Computed values

Calculations on Ca3Ta3WN8 (R-3m) with DFT-r2SCAN yield a permittivity at 633 nm (ε1) of 5.6 and a permittivity at 633 nm (ε2) of 1.6.
With DFT-r2SCAN, we obtain for GaNb$_5$Sn$_2$ (I4/mcm) a permittivity at 633 nm (ε1) of 2.9 and a permittivity at 633 nm (ε2) of 22.
With DFT-r2SCAN, we obtain for Ag$_5$Ca$_6$Zn (Cmmm) a permittivity at 633 nm (ε1) of -6.8 and a permittivity at 633 nm (ε2) of 8.0.
With DFT-r2SCAN, we obtain for Al$_2$Ca$_3$Ge$_3$ (Cmcm) a permittivity at 633 nm (ε1) of 15 and a permittivity at 633 nm (ε2) of 15.
Calculations on ScIrSi3 (I4mm) with DFT-r2SCAN yield a permittivity at 633 nm (ε1) of 1.9 and a permittivity at 633 nm (ε2) of 31.
With DFT-r2SCAN, we obtain for LaPd$_2$ScSn$_2$ (P$\bar{3}$m1) a permittivity at 633 nm (ε1) of 5.4 and a permittivity at 633 nm (ε2) of 12.
Calculations on Ba2Au7Sn (P-4m2) with DFT-r2SCAN yield a permittivity at 633 nm (ε1) of -7.3 and a permittivity at 633 nm (ε2) of 13.
Calculations on Al$_4$PdPtY$_2$ (Amm2) with DFT-r2SCAN yield a permittivity at 633 nm (ε1) of -3.3 and a permittivity at 633 nm (ε2) of 22.